crystal	space group	case	theory	computed band-gap energy [eV]
francium thallium chloride FrTl2Cl3	I4/mmm, #139	(100) face, 9.4 Å film	r2SCAN	3.8
intermetallic YRh2Sn(100) surface	I4/mmm, #139	4.5 Å film	r2SCAN+SOC	0.0